{"compound": "MoS2", "system": "knocked-on sulfur atom, 2H, bonded to 3 Mo, 150 atoms at 0 K, r2SCAN+rVV10 lattice, kick [0.7 0.3 -1 0.48], 31° off bond, 0.8 Å impact parameter with the S atom 4.4 Å ahead, one run after a 51.4 eV kick", "method": "RPBE on r2SCAN geometries", "remark": "not checked against measurements", "highest potential energy of any trajectory frame, referenced to the ideal crystal [eV]": 36.75}
{"compound": "gaseous Nb(O)Et3", "system": "name: triethyloxoniobium", "method": "ωB97X-D3(BJ)", "Nb–O distance [Å]": 1.689, "distance from the niobium centre to a ligand carbon atom [Å]": 2.151, "minimum C-Nb-C angle [deg]": 110, "largest C–Nb–C bond angle [deg]": 112, "C-Nb-O bond angle (min.) [deg]": 106, "largest angle subtended at Nb by C and O [deg]": 109}
{"compound": "ZB GaAs", "system": "As–Sn complex (As_Ga–Sn_Ga), charge 0, spin 1/2, about Cs symmetry, nucleus: As with 2 Ga at 2.45 Å and 1 Sn at 2.57 Å, 3.24 Å from the atom with the most spin", "method": "DD-PBE0 on HSE06 geometries", "remark": "the isotropic part lacks core polarization", "isotropic hyperfine coupling to arsenic-75 [MHz]": 97.7, "b(⁷⁵As) (anisotropic hf term, A∥ = a + 2b) [MHz]": 3.84}
{"compound": "CHF3 adsorbed on bare Pd(111)", "system": "coverage 0.95 per nm², intact", "method": "r2SCAN+rVV10", "total Bader charge summed over the adsorbate atoms, net of nuclear charge [e]": -0.04, "adsorbate-induced work function change [eV]": 0.12}
{"compound": "formation of NH2NH* and H* from N2H4* on the Rh(211) slab with EtCp preadsorbed at a surface density of 1.7 nm⁻²", "system": "in-plane cell area 1.78 nm²", "method": "r2SCAN+rVV10//rev-vdW-DF2", "remark": "the same calculation in rev-vdW-DF2 missed its lab check on clean surfaces' barriers; any barrier to entering the layer is left out; the slab's lower magnetic state isn't used", "apparent activation energy relative to the gas-phase reactant [eV]": -0.94}
{"compound": "monoclinic HfO2", "system": "Si–H complex (Si_Hf–H_i), net spin moment: 0 μB for charge +1, 1 μB for charge 0", "method": "HISS", "remark": "one charge is never the lowest (negative U); one vibration describes it poorly; from an extrapolated curve; such values missed their lab check", "Huang–Rhys factor S for relaxation in charge state 0 from the geometry of charge state +1": 81}
{"compound": "amorphous Ta2O5 bearing 4.7 OH groups per square nanometer", "system": "Mo atom (bonded to 2 O and 2 Cl, and to 2 O of the surface) of intact adsorbed MoO2Cl2, adsorbate coverage of 0.79 per nm²", "method": "r2SCAN on r2SCAN+rVV10 geometries", "remark": "one small patch, and a learned potential made the glass; the surface is metastable, as it has a lower form; less sure, as electrons probably drifted into a level that the hole pulls down", "Bader charge of Mo with the core hole (hole charge included) [e]": 2.29, "screening electrons gained by the adsorbate with the core hole (Bader count, which overstates charge transfer)": 0.45}
{"compound": "vanadium on Mo's site in free-standing monolayer MoSi2N4", "method": "dielectric-dependent range-separated hybrid r2SCAN", "remark": "depends on the cell's size; a charge is only barely stable; such values missed their lab check", "E(+1/0) - E_VBM [eV]": 0.07, "donor ionization energy (+1/0) [eV]": 2.78, "(+1/0) charge transition level relative to the vacuum level [eV]": -5.96}
{"compound": "the aqueous cleavage of the Si-C bond of Si(OH)2F-CH3 (a cluster model of a low-k organosilicate) by water (helped by NH3)", "system": "3 further explicit waters, etchant at 1 mol/L, associative path", "method": "ωB97M-V/C-PCM//B3LYP-D4", "remark": "this method missed its lab check", "Gibbs energy of activation at 25 °C taken as the largest increase from the reactants or any preceding minimum [kJ/mol]": 155.2, "log₁₀(k_TST/s⁻¹) per bond (25 °C, [etchant] = 1 M)": -14.4}
{"compound": "monoclinic ScAl7N8", "space_group": "Cm", "system": "Sc-site Ir (Ir_Sc), chemically ordered alloy", "method": "r2SCAN with HSE06 band edges", "remark": "spin-orbit coupling matters here, and is left out; less sure for a partly filled d or f shell; the host's gap may be too narrow", "E(−1/−2) - E_VBM [eV]": 4.27, "E_CBM - E(−1/−2) [eV]": 1.08}
{"compound": "bare W(110) slab", "system": "surface W atom (bonded to 10 W, and to Cl of the adsorbate; level with the adsorbate-free surface's top heavy atom; one of 9 alike) beside reacted WOCl4 (split into ClOW (on W) and 3 × Cl (on W)), adsorbate coverage of 0.88 per nm²", "method": "r2SCAN ΔSCF on r2SCAN+rVV10 geometries", "remark": "its lab check passed, but had no case like this; other products may be lower", "binding energy of the W 4f7/2 photoemission line (zero at the Fermi level, calibrated using one measured line) [eV]": 31.21, "W 4f7/2 core-level shift with respect to the substrate line [eV]": -0.19, "initial-state contribution to the W 4f7/2 core-level shift relative to the substrate peak [eV]": 0.00, "final-state contribution to the W 4f7/2 core-level shift relative to the substrate peak [eV]": -0.19}
{"compound": "gas-phase abstraction Si(CH3)3(N(CH3)2) + NH2 → Si(CH2)(CH3)2(N(CH3)2) + NH3", "method": "transition-state theory with Eckart tunneling on PW6B95-D3(BJ)//ωB97X-D3(BJ)", "log10 of the bimolecular rate constant in cm³/(molecule·s) at 100 °C (high-pressure limit)": -16.0, "log10 of the bimolecular rate constant in cm³/(molecule·s) at 200 °C (high-pressure limit)": -15.6, "log10 of the bimolecular rate constant in cm³/(molecule·s) at 300 °C (high-pressure limit)": -15.3, "log10 of the bimolecular rate constant in cm³/(molecule·s) at 400 °C (high-pressure limit)": -15.0}